ωB97M-V//ωB97X-D3(BJ) predicts that gaseous SiHMe(OEt)2 (name: diethoxy(methyl)silane (DEMS)) has a change in the cation's energy on relaxing from the neutral's geometry of -0.68 eV.
r2SCAN+rVV10 predicts that a short-circuited Ru(0001)/HfO₂(111)/Ru(0001) capacitor with a polar Pca2_1 film (6 cation planes thick, hcp Ru strained to fit the film, abrupt single-domain model, polarization counted from cubic fluorite, polarized from bottom to top, with one O vacancy just above cation plane 1 from the bottom (by its place in the cubic fluorite), on a site that is fourfold in the bulk, one per 45 Å², neutral cell, planes counted from the interface that the polarization points away from) (remark: not checked against measurements) has a density of states at the Fermi level in cation plane 1 of 0.13 per eV per cation, a density of states at the Fermi level in cation plane 2 of 0.0063 per eV per cation, a density of states at the Fermi level in cation plane 3 of 0.00040 per eV per cation, a density of states at the Fermi level in cation plane 4 of 0.00036 per eV per cation, a density of states at the Fermi level in cation plane 5 of 0.0069 per eV per cation and a density of states at the Fermi level in cation plane 6 of 0.14 per eV per cation.
ωB97X-D3(BJ) gives gaseous Ga(SH) (name: (sulfanyl)gallium) a harmonic wavenumber (mode 1 of 3 in ascending order) of 357 cm-1, a harmonic wavenumber (mode 2 of 3 in ascending order) of 504 cm-1 and a harmonic wavenumber (mode 3 of 3 in ascending order) of 2728 cm-1.
DD-RSH-CAM gives a substitutional calcium dopant in cubic diamond (C) a zero phonon line (electron capture at charge 0) of 2.98 eV, a relaxation energy (electron capture at charge 0) of 0.33 eV, a mean phonon energy (electron capture at charge 0) of 93 meV, a lower bound on the Huang Rhys factor (electron capture at charge 0) of 3.6, a classical barrier to nonradiative capture (electron capture at charge 0) of 5.33 eV and an emission peak if radiative (electron capture at charge 0) of 2.65 eV.